With r²SCAN+rVV10, we obtain for wurtzite ZnO with Ce on 4.17% of the cation sites and compensating vacancies on 4.17% of the cation sites (stress-free, one quasi-random Zn44Ce2O48 cell, uniform polarization reversal through the layered hexagonal structure) (remark: not checked against measurements; includes an atom's hop to another site) a switching barrier of 116.4 meV per formula unit, an energy of the reversed state relative to the start, with the dopants left in place of 10.4 meV per formula unit and a spontaneous polarization (half the charge switched along c) of 88.6 μC/cm². Calculations on ZrO2 in the polar orthorhombic (Pca2₁) phase with anion-site N (3.12%) and compensating vacancies on 1.56% of the O sites ((111)-oriented film under 0% in-plane biaxial strain, Zr32O61N2 cell, homogeneous switching through the tetragonal structure) with LDA (remark: not checked against measurements) yield a switching barrier of 28.6 meV per formula unit, an energy of the reversed state relative to the start, with the dopants left in place of 12.0 meV per formula unit and a spontaneous polarization (half the charge switched along c) of 51.3 μC/cm². With LDA, we obtain for wurtzite GaN with Ca on 4.17% of the cation sites and Sn on 4.17% of the cation sites (stress-free, one quasi-random Ga44Ca2Sn2N48 cell, uniform polarization reversal through the layered hexagonal structure) (remark: not checked against measurements) a switching barrier of 434.9 meV per formula unit, an energy of the reversed state relative to the start, with the dopants left in place of 2.0 meV per formula unit and a spontaneous polarization (half the charge switched along c) of 132.7 μC/cm². Calculations on polar orthorhombic (Pca21) ZrO2 with Ti on 12.5% of the cation sites ((001) film at -2% biaxial strain, one quasi-random Zr28Ti4O64 cell, uniform polarization reversal with the polar and spacer layers swapping roles) with r²SCAN+rVV10 (remark: not checked against measurements) yield a switching barrier of 48.6 meV per formula unit, an energy of the reversed state relative to the start, with the dopants left in place of 0.4 meV per formula unit and a spontaneous polarization (half the charge switched along c) of 62.2 μC/cm². Calculations on ferroelectric orthorhombic (Pca2_1) ZrO2 with 3.12% uncompensated oxygen vacancies (per O site) ((111)-oriented film under 0% in-plane biaxial strain, Zr32O62 cell, homogeneous switching through the tetragonal structure) with GGA-PBEsol (remark: not checked against measurements) yield a switching barrier of 45.5 meV per formula unit, an energy of the reversed state relative to the start, with the dopants left in place of 0.2 meV per formula unit and a spontaneous polarization (half the charge switched along c) of 56.9 μC/cm². With r²SCAN+rVV10, we obtain for Sr-Sn co-doped wurtzite AlN with 8.33% Sr and 8.33% Sn on the cation sites (zero pressure, single Al40Sr4Sn4N48 SQS realization, lowest switching path found with all atoms free to move independently, 48 f.u.) (remark: not checked against measurements) a switching barrier of 70.2 meV per formula unit. Calculations on Mg-Ti co-doped wurtzite AlN with 16.7% Mg and 16.7% Ti on the cation sites (ε = -1% (biaxial), (0001) film, Al32Mg8Ti8N48 SQS supercell, collective wurtzite-to-wurtzite inversion via the layered-hexagonal geometry) with LDA (remark: not checked against measurements) yield a switching barrier of 289.2 meV per formula unit, an energy of the reversed state relative to the start, with the dopants left in place of -1.5 meV per formula unit and a spontaneous polarization (half the charge switched along c) of 130.6 μC/cm². Calculations on polar orthorhombic (Pca21) Hf0.5Zr0.5O2 with Y on 6.25% of the cation sites and Ta on 6.25% of the cation sites ((001) film, 0% biaxial strain, Hf14Zr14Y2Ta2O64 SQS cell, homogeneous polarization switching via Pbcm with O crossing the cation planes) with r²SCAN+rVV10 (remark: not checked against measurements) yield a switching barrier of 146.9 meV per formula unit, an energy of the reversed state relative to the start, with the dopants left in place of 0.1 meV per formula unit and a spontaneous polarization (half the charge switched along c) of 67.6 μC/cm². With r²SCAN+rVV10, we obtain for Ca-Si co-doped wurtzite AlN with 16.7% Ca and 16.7% Si on the cation sites ((0001) film under -2% biaxial strain, one quasirandom Al32Ca8Si8N48 supercell, lowest of the unconstrained polarization-reversal paths found, 48 f.u. reversed) (remark: not checked against measurements) a switching barrier of 67.0 meV per formula unit. With LDA, we obtain for polar orthorhombic (Pca21) HfO2 with Al on 6.25% of the cation sites and Ta on 6.25% of the cation sites ((001) film at 0% biaxial strain, one quasi-random Hf28Al2Ta2O64 cell, lowest unconstrained path found for polarization reversal in 32 formula units) (remark: not checked against measurements) a switching barrier of 47.4 meV per formula unit. With LDA, we obtain for Zn-Si co-doped wurtzite GaN with 16.7% Zn and 16.7% Si on the cation sites ((0001) film under 0% biaxial strain, one quasirandom Ga32Zn8Si8N48 supercell, lowest of the unconstrained polarization-reversal paths found, 48 f.u. reversed) (remark: not checked against measurements) a switching barrier of 114.4 meV per formula unit. With r²SCAN, we obtain for Mg-Si co-doped wurtzite AlN with 16.7% Mg and 16.7% Si on the cation sites (ε = +3% (biaxial), (0001) film, Al32Mg8Si8N48 SQS supercell, collective wurtzite-to-wurtzite inversion via the layered-hexagonal geometry) (remark: not checked against measurements) a switching barrier of 245.2 meV per formula unit, an energy of the reversed state relative to the start, with the dopants left in place of 1.3 meV per formula unit and a spontaneous polarization (half the charge switched along c) of 120.5 μC/cm². Calculations on barium-doped ZrO2 in the polar Pca2_1 phase, Ba on 6.25% of cation sites with compensating V_O on 3.12% of O sites ((111) film, +2% biaxial strain, Zr30Ba2O62 SQS cell, homogeneous polarization switching via Pbcm with O crossing the cation planes) with r²SCAN (remark: not checked against measurements; the polar phase is strongly distorted) yield a switching barrier of 140.9 meV per formula unit, an energy of the reversed state relative to the start, with the dopants left in place of 7.4 meV per formula unit and a spontaneous polarization (half the charge switched along c) of 75.7 μC/cm². With GGA-PBEsol, we obtain for polar orthorhombic (Pca21) Hf0.5Zr0.5O2 with Si on 3.12% of the cation sites and Ce on 3.12% of the cation sites (stress-free, one quasi-random Hf15Zr15SiCeO64 cell, uniform polarization reversal with oxygen crossing the cation planes, through Pbcm) (remark: not checked against measurements) a switching barrier of 157.9 meV per formula unit, an energy of the reversed state relative to the start, with the dopants left in place of 3.5 meV per formula unit and a spontaneous polarization (half the charge switched along c) of 72.1 μC/cm². Calculations on wurtzite ZnO containing 8.33 at.% calcium relative to total cations (ε = 0% (biaxial), (0001) film, Zn44Ca4O48 SQS supercell, collective wurtzite-to-wurtzite inversion via the layered-hexagonal geometry) with LDA (remark: not checked against measurements) yield a switching barrier of 234.9 meV per formula unit, an energy of the reversed state relative to the start, with the dopants left in place of 0.0 meV per formula unit and a spontaneous polarization (half the charge switched along c) of 83.7 μC/cm². With LDA, we obtain for europium-doped Hf0.5Zr0.5O2 in the polar Pca2_1 phase, Eu on 6.25% of cation sites with compensating V_O on 1.56% of O sites (zero pressure, single Hf15Zr15Eu2O63 SQS realization, lowest switching path found with all atoms free to move independently, 32 f.u.) (remark: not checked against measurements) a switching barrier of 35.8 meV per formula unit.